DFT results

| compound | space group | system | theory | result |
|---|---|---|---|---|
| ZrSnGe | Immm | - | DFT-r2SCAN | density ρ 6.91 g/cc; ΔE vs. competing phases 106 meV per atom; cohesive energy 4.75 eV atom⁻¹; density of states at the Fermi level 0.39 per eV per atom |
| InZnMgAgTe₄ | No. 82 | - | r2SCAN+rVV10 | density ρ 5.34 g/cc; ΔE vs. competing phases 10 meV per atom; cohesive energy 2.96 eV atom⁻¹ |
| Sn₂Mo₃Ti | No. 25 | - | DFT-r2SCAN | theoretical Eg 0.00 eV |
| SrMnC₂O₆ | No. 194 | - | r2SCAN+U | V/N 13.6 Å3/atom |
| FeTh₂C₂ | No. 139 | double counting: fixed, bands: pbesol, kelvin: 600 | PBEsol+DMFT at 600 K with a fixed double counting | relative DMFT spectral weight of the magnetic ions at the poorer gap edge (taken as 0 for no gap or a gap set by a wide band) 0.00 % |
| In₄Sb₃ | No. 160 | - | r2SCAN+rVV10 | net magnetization 0.00 μB/atom |
| InBa₂F₇ | No. 19 | - | DFT-r2SCAN | V/N 16.1 Å3/atom |
| W₂S₃ | No. 11 | non-spin-polarized | r2SCAN+rVV10 | V/N 16.4 Å3/atom |